DFT results

[DFT (r2SCAN)] TlAg2AsS4 [I222], (010) facet, d_slab = 10.2 Å: electron affinity χ = 4.14 eV
[hybrid DFT (HSE06)] Au8Rh [I4/mmm], (100) facet, d_slab = 8.6 Å (remark: doubtful): work function Φ = 4.98 eV
[WC] Zr2Ni2In [Cmmm], (110) surface, 11.3 Å film: electronic density of states near the Fermi level (within about 0.2 eV) = 0.856 states/eV per atom
[optPBE-vdW] PbGa2Br6 [R3]: directionally averaged hole effective mass (harmonic mean) = 1.258 m_0
[DFT (PBEsol)] KRbSe5 [Cm]: bulk modulus B = 20 GPa
[DFT (r2SCAN)] Sn2Ca6O [P-3m1], (0001) facet, d_slab = 11.3 Å: specific surface energy = 0.82 J m⁻²
[hybrid DFT (HSE06)] GeGaSbSe, two-dimensional structure (remark: doubtful): electron affinity χ = 3.92 eV
[r2SCAN+rVV10] PtSnTe4 [P-1]: spectral reflectance at 589 nm = 52.45 %, n(589 nm) = 4.075, extinction coefficient k at 589 nm = 2.920, n(193 nm) = 1.124, extinction coefficient k at 193 nm = 2.025
[SCAN+rVV10] CdNa2Br2Cl2 [Cmmm]: heat of formation = -1.72 eV atom⁻¹
[AM05] In2Ga5AlP8 [P3m1], neutral Ga vacancy (site 4 of 5), 48-atom cell: max. atomic spin moment ms = 0.485 μB
[DFT (PBEsol)] SnPb3SSe3 [Cm], (010) facet, d_slab = 4.2 Å: specific surface energy = 0.26 J m⁻²
[DFT (r2SCAN)] Sn2GeS3, sheet: electron affinity χ = 3.18 eV